DFT results

crystal & symmetry & case & functional & remark & result \\
\hline
wurtzite BeO & P63mc & F on O's site next to a vacancy of O, in its lowest form at each charge & r²SCAN & not checked against measurements & relaxation volume (charge 0) 1.7 Å³; slope of the formation energy with tensile biaxial strain in the (001) plane (charge 0) -66 meV/%; slope of the formation energy with tensile strain under uniaxial stress along [100] (charge 0, minimum over orientations) -69 meV/%; slope of the formation energy with tensile strain under uniaxial stress along [100] (charge 0, maximum over orientations) 39 meV/% \\
Co substituting for Sc at the Σ11 (113)[1-10] symmetric tilt grain boundary in L12 Al3Sc & - & 0.9 solute atoms per nm² & RPBE & not checked against measurements & segregation energy from the same sort of site in bulk Al3Sc (negative if bound) (most stable site) -0.87 eV \\
otherwise passivated Si(110):H surface & - & reaction SnH3* + H* → SnH2* + H2(g) (elimination from an adsorbed fragment; the group's H leaves with the other site's H) at two bonded surface atoms (Si-SnH3 and Si-H), calculated in a cell of 1.25 square nanometers & r2SCAN+rVV10 & not checked against measurements; the path's product lies well above the lowest & reaction energy (to the separated products) 1.98 eV; reaction energy (to the adsorbed products, before desorption) 1.87 eV; desorption energy of the gaseous product 0.11 eV \\
otherwise bare amorphous InGaZnO$_{4}$ slab carrying 3.4 adsorbed HCl per nm² & - & simulation cell with a 1.16 nm² cross-section parallel to the surface & r2SCAN+rVV10 & a rebuilt layer, which a real surface needn't reach; from a provisional projection; one patch of a glass that a learned potential made & mean ICOHP of the intact back bonds to O before the modification (surface Ga bonded to 1 Cl of the added atoms) -6.17 eV; mean ICOHP of the intact back bonds to O after the modification (surface Ga bonded to 1 Cl of the added atoms) -5.94 eV \\